{"formula": "Sn adatom on free-standing 1H-WSe2 monolayer with a WSe_3 vacancy cut from the upper face, one W removed with three of its Se neighbours", "xc": "r²SCAN+rVV10", "remark": "not checked against measurements; assumes that the spin changes freely; leaving the opening costs more", "barrier to pass through the sheet from its deepest site [eV]": 0.63}
{"formula": "one hafnium atom on an unsupported 1T-phase SnS2 monolayer with one sulfur vacancy on the upper side", "xc": "RPBE on r²SCAN+rVV10 geometries", "remark": "not checked against measurements; may not be converged; the highest hop lies on one face, not in the crossing; a lower state that displaces an atom of the sheet isn't counted", "barrier to pass through the sheet from its deepest site [eV]": 2.74}
{"formula": "one Cd atom on a free-standing 1H-MoTe2 monolayer with a top-bottom Te vacancy pair at the closest possible separation", "xc": "r²SCAN+rVV10", "remark": "not checked against measurements; may not be converged; at its deepest site the atom has taken the place of one Mo, which it pushed off", "barrier to pass through the sheet from its deepest site [eV]": 0.88}
{"formula": "one Pb atom on suspended single-layer 1T-SnS2 with a closest-spaced pair of V_S, one per face", "xc": "RPBE on r²SCAN+rVV10 geometries", "remark": "not checked against measurements", "barrier to pass through the sheet from its deepest site [eV]": 1.53}
{"formula": "one Co atom on free-standing pristine monolayer 1T-TiS2", "xc": "HSE06+rVV10 on r²SCAN+rVV10 geometries", "remark": "not checked against measurements", "barrier to pass through the sheet from its deepest site [eV]": 2.05}